zinc blende Al0.75Sc0.25N with B on 2.08% of the cation sites, stress-free, one quasi-random Al35Sc12BN48 cell / DFT-LDA (remark: not checked against measurements) / energy relative to the wurtzite-type (B4) structure: 93.8 meV per formula unit
gaseous IrH(CO)3⁻, doublet, anion of: tricarbonylhydridoiridium / ωB97X-D3(BJ) / distance between the iridium and hydrogen atoms: 1.662 Å / shortest centre–ligand Ir–C bond distance: 1.894 Å / longest Ir–C distance from the central atom to a ligand: 1.901 Å / smallest angle subtended at iridium by two bonded carbon atoms: 97 deg / maximum C–Ir–C valence angle: 167 deg / minimum bond angle θ(C–Ir–H): 83 deg